{"formula": "ReCoB", "sg": "Pnma", "xc": "LAK", "remark": "not checked against measurements; the lattice has imaginary phonons at 295 K in one or more functionals", "ρ₀λ product along a (constant mean free path approximation) [×10⁻¹⁶ Ω m²]": 25.5, "ρ₀λ product along b (constant mean free path approximation) [×10⁻¹⁶ Ω m²]": 8.58, "resistivity–mean free path product for transport along c, constant-λ approximation [×10⁻¹⁶ Ω m²]": 16.2, "ρλ averaged over directions at constant λ [×10⁻¹⁶ Ω m²]": 13.8}